[r²SCAN] W2CuCaO8 (space group P-1, no. 2): Cu-site μ_spin magnitude (incl. SOC) = 0.66 μ_B
[r²SCAN] Sn8Ag3Sr3 (space group C2/m, no. 12): electronic DOS at the Fermi energy = 0.32 per eV per atom
[r²SCAN] NiTh2B10 (space group Pbam, no. 55): main component Vzz of the EFG tensor at Th = 5.74 ×10²¹ V/m², EFG asymmetry (Th) = 0.74, absolute value of the nuclear quadrupole coupling constant of thorium = 432 MHz, highest nuclear quadrupole resonance frequency of thorium = 119 MHz, main component Vzz of the EFG tensor at Ni = 2.43 ×10²¹ V/m², EFG asymmetry (Ni) = 0.44
[r²SCAN] AlCuPdZr (space group F-43m, no. 216): volume per atom = 15.8 Å³ per atom
[r²SCAN+U] VInO2 (space group C2/m, no. 12): absolute value of the nuclear quadrupole coupling constant of vanadium = 9.39 MHz, highest nuclear quadrupole resonance frequency of vanadium = 1.92 MHz, main component Vzz of the EFG tensor at O = 3.49 ×10²¹ V/m², EFG asymmetry (O) = 0.32, absolute value of the nuclear quadrupole coupling constant of oxygen = 2.16 MHz, highest nuclear quadrupole resonance frequency of oxygen = 0.636 MHz
[r²SCAN] YB2C2 (space group I4/mcm, no. 140): main component Vzz of the EFG tensor at C = 2.15 ×10²¹ V/m², EFG asymmetry (C) = 0.15
[r²SCAN] LaFe2C2 (space group I4/mmm): logarithmic volume derivative of the magnetic moment = 2.77, bulk modulus = 166 GPa
[r²SCAN+rVV10] TiAg2Rb2Se4 (space group C222, no. 21): mean atoms-in-molecules (AIM) basin volume for Rb = 28.4 Å^3, mean atoms-in-molecules (AIM) basin volume for Ag = 23.0 Å^3, mean atoms-in-molecules (AIM) basin volume for Ti = 10.7 Å^3, mean atoms-in-molecules (AIM) basin volume for Se = 35.3 Å^3
[r²SCAN] V6Ti7 (space group R-3m, no. 166): logarithmic volume derivative of the magnetic moment = 6.64, bulk modulus = 121 GPa
[r²SCAN+rVV10 shifted to the HSE06 gap] HgAgSBr (space group Pmma, no. 51): calculated absorption onset energy minus bandgap = 0.32 eV, absorption threshold for vertical transitions at α = 10 μm⁻¹ = 3.67 eV, absorption coefficient at 589 nm from direct transitions = 0.00 per μm, ideal solar cell efficiency for a 0.5 μm thick absorber with direct absorption only = 7.1 %
[r²SCAN] MoWMg2N4 (space group P-6m2, no. 187): E_above_hull = 0.0 meV/atom, cohesive energy of the solid = 5.59 eV atom⁻¹, D_calc = 8.26 g/cm^3, formation enthalpy with spin-orbit coupling = -1.061 eV atom⁻¹
[r²SCAN+rVV10] Rb3Mn2S4 (space group C2/c): net magnetization = 0.00 μ_B/atom
[r²SCAN] AlInPt6Ba2 (space group R-3m, no. 166): barium 5d density of states at the Fermi energy per eV per barium atom = 0.13, platinum 5d density of states at the Fermi energy per eV per platinum atom = 0.15, indium 5s density of states at the Fermi energy per eV per indium atom = 0.014, indium 5p density of states at the Fermi energy per eV per indium atom = 0.11, aluminum 3p density of states at the Fermi energy per eV per aluminum atom = 0.20
[r²SCAN] Li3Ta7O19 (space group P63/m): main component Vzz of the EFG tensor at Li = -0.52 ×10²¹ V/m², EFG asymmetry (Li) = 0.36, absolute value of the nuclear quadrupole coupling constant of lithium = 0.506 MHz, highest nuclear quadrupole resonance frequency of lithium = 0.259 MHz
[r²SCAN] Co3Ga (space group Immm): width of the hyperbolic frequency range = 0.00 eV, mean imaginary dielectric constant ε₂ due to interband transitions at wavelengths of 800 to 2500 nm = 25
[HSE06] Pb2Mg2NaRb3 (space group Pm, no. 6): calculated energy gap including spin-orbit interaction = 0.00 eV
[r²SCAN] NiCo8Si4B2 (space group I-42m, no. 121): cobalt 3d density of states at the Fermi energy per eV per cobalt atom = 0.36, nickel 3d density of states at the Fermi energy per eV per nickel atom = 0.14, silicon 3p density of states at the Fermi energy per eV per silicon atom = 0.16, boron 2p density of states at the Fermi energy per eV per boron atom = 0.089
[r²SCAN+U] K2NiP2O6 (space group R-3m): electron eff. mass (ab plane) = 46 m_0, electron mass parallel to the c-axis = 22 m_0
[r²SCAN] Sr2IrO8H8 (space group P2_1/c, no. 14): depth of the other spin channel's band edge below the valence band maximum = 0.26 eV, conduction band edge splitting ΔEc between spin channels = 2.62 eV
[r²SCAN+rVV10] K3InCl4 (space group Cmmm): main component Vzz of the EFG tensor at In = 0.36 ×10²¹ V/m², EFG asymmetry (In) = 0.73, absolute value of the nuclear quadrupole coupling constant of indium = 6.77 MHz, highest nuclear quadrupole resonance frequency of indium = 1.08 MHz
[r²SCAN] Pd2Sc2Si (space group C2/c, no. 15): 11 component of the elastic stiffness tensor in Voigt notation = 192 GPa, 12 component of the elastic stiffness tensor in Voigt notation = 107 GPa, 13 component of the elastic stiffness tensor in Voigt notation = 92.7 GPa, 22 component of the elastic stiffness tensor in Voigt notation = 159 GPa, 23 component of the elastic stiffness tensor in Voigt notation = 101 GPa, 33 component of the elastic stiffness tensor in Voigt notation = 196 GPa
[r²SCAN] Sn3Pt2Sc3 (space group P-62m, no. 189): real part of the dielectric function at 633 nm = -0.12, Im(ε) at 633 nm = 22
[HSE06] Ni5Nb3Sb5 (space group C2, no. 5): calculated electronic band gap = 0.71 eV
[HSE06] C32H20Cl4Cu2N2O8 (space group C2/m, no. 12): maximum absolute local magnetic moment on Cu (atomic-sphere integration) = 0.76 μ_B
[r²SCAN] Ag2RuCa8 (space group Cm, no. 8): E_f = -0.04 eV atom⁻¹
[r²SCAN] Zr7Hf3 (space group Immm, no. 71): electronic DOS at the Fermi energy = 1.07 per eV per atom
[r²SCAN+rVV10] Ba3AlO (space group Pm-3m): Ba 5p orbital occupancy per atom = 5.9, barium 5p band centre (filled states only, Fermi level at zero) = -13.92 eV, Al 3p orbital occupancy per atom = 3.2, aluminum 3p band centre (filled states only, Fermi level at zero) = -0.58 eV, O 2p orbital occupancy per atom = 5.3, oxygen 2p band centre (filled states only, Fermi level at zero) = -3.64 eV
[r²SCAN+U] LiCo(PO4)F (space group P-1): antiferromagnetic transition temperature = 84 K, magnetic transition temperature (MFA) = 140 K, TCW = -158 K, bandwidth of the spin-wave dispersion = 20 meV, largest spin-wave velocity = 9.2 km/s, magnon velocity (minimum) = 2.7 km/s
[r²SCAN+U shifted to the HSE06 gap] TiCrYO6 (space group Cc, no. 9): refractive index along the c axis at 589 nm = 2.40, index of refraction for 589 nm light polarized perpendicular to the bc-plane = 2.64, index of refraction for b-polarized light (589 nm) = 2.74
[r²SCAN+rVV10] VO3 (space group C2/m, no. 12): 11 component of the elastic stiffness tensor in Voigt notation = 157 GPa, 12 component of the elastic stiffness tensor in Voigt notation = 83.4 GPa, 13 component of the elastic stiffness tensor in Voigt notation = 9.2 GPa, 22 component of the elastic stiffness tensor in Voigt notation = 205 GPa, 23 component of the elastic stiffness tensor in Voigt notation = 12.3 GPa, 33 component of the elastic stiffness tensor in Voigt notation = 12.8 GPa
[r²SCAN] GaRhMgSc (space group F-43m, no. 216): real part of the dielectric function at 633 nm = -1.6, Im(ε) at 633 nm = 5.6
[r²SCAN] Ni12Al3Si (space group P4/mmm) (remark: metallic, and in good metals electrons carry most of the heat): B/G = 2.02, longitudinal sound velocity vL = 6.70 km/s, transverse speed of sound = 3.66 km/s, mean sound velocity vm = 4.08 km/s, θD = 549 K, theoretical minimum κL = 1.6 W/mK